Q: What does rev-vdW-DF2 give for cyclo[CH(SiCl)CHCHCHCH] adsorbed on Si-terminated ZrSi2(021) (axes c < a < b)?
A: The net Bader charge on the adsorbate is -1.20 e, the work function change on adsorption (one adsorbate per 0.92 nm²) is -0.50 eV and the highest harmonic wavenumber of the adsorbate is 3111 cm-1.